DFT results

Within r2SCAN + Boltzmann transport, InPd2 (Pnma) (remark: this method missed its lab check) is found to have a phonon-limited resistivity at 373 K (along a) of 29.4 μΩ cm, a phonon-limited resistivity at 373 K (along b) of 12.6 μΩ cm, a phonon-limited resistivity at 373 K (along c) of 9.25 μΩ cm and a phonon-limited resistivity at 373 K (averaged over directions) of 13.5 μΩ cm.